DFT results

## cubic boron arsenide, under uniaxial strain of +2% in the [001] direction, other dimensions fixed
WC results
energy relative to the unstrained cell: 4.292 meV/atom
uniaxial stress, positive in tension: 5.432 GPa

## CaMgH2N2 in Pnnm
PBEsol results
hole mass (harmonic mean over directions): 0.533 m_e
shear modulus (Hill average): 59.17 GPa
Young's modulus (Hill average): 147.0 GPa
highest zone-centre vibration of the computed cell: 3157 cm⁻¹
Poisson's ratio (Hill average): 0.242
longitudinal speed of sound in a polycrystal: 7.865 km/s

## Rb3Ag3Sb2 in R-3m
PBEsol results
volume: 33 Å³/atom

## GdCuO2 in R-3m
HSE06 results
volume: 16 Å³/atom

## Cu3In2AlO6 in C2/m
LDA results
remark: doubtful: it includes the strain energy of another functional's geometry
energy of formation: -1.6 eV/atom

## Mg3ZnSe4 in P-43m
PET-OMat-S (machine-learned potential) results
transverse speed of sound in a polycrystal: 2.265 km/s
elastic Debye temperature: 254.7 K

## ScGa2AlN4 in R-3m
PBEsol results
mean electron mass: 0.51 m_e

## TiPtRhZn in I-4m2, on the lattice of TiPtNiZn
r2SCAN results
resistivity from phonons at 300 K (in the basal plane): 16.79 μΩ cm
resistivity from phonons at 300 K (along c): 4.632 μΩ cm
electron-phonon coupling constant λ: 0.225
electrons' mean free path at 300 K: 13.01 nm